Simulation summary

r2SCAN+rVV10 gives one O2 molecule on free-standing graphene with a hexavacancy formed by removing one six-membered ring (noncovalently adsorbed) (remark: the molecule can also react with the sheet) a centre-of-mass distance to the sheet's mid-plane of 1.79 Å, an in-plane distance from the molecule's centre of mass to the defect centre of 0.37 Å, a molecular tilt angle relative to the sheet normal of 74 °, a q_Bader(molecule) of -0.05 e, a minimum O(molecule)–C(membrane) separation of 2.77 Å and an O–O separation within the guest molecule of 1.226 Å.